Within PBEsol, As1 Au1 Rb2 [Cmcm] (using the Cs₂AuAs cell parameters) (remark: doubtful) is found to have a static permittivity of 15.3.